cubic diamond (carbon), Au<sub>C</sub> | DD-RSH-CAM | nearest-neighbor Au-C distance (charge state -1) 1.88 Å | off-centre displacement of the Au atom at charge -1 0.10 Å | nearest-neighbor Au-C distance (charge state -2) 1.91 Å | off-centre displacement of the Au atom at charge -2 0.06 Å
4H-silicon carbide [P6<sub>3</sub>mc], Au<sub>Si</sub>, at the 2b Wyckoff position with 4 C nearest neighbours, average distance 1.89 Å | HSE | nearest-neighbor Au-C distance (charge state -1) 2.11 Å | off-centre displacement of the Au atom at charge -1 0.06 Å | nearest-neighbor Au-C distance (charge state -2) 2.13 Å | off-centre displacement of the Au atom at charge -2 0.02 Å | nearest-neighbor Au-C distance (charge state -3) 2.15 Å | off-centre displacement of the Au atom at charge -3 0.02 Å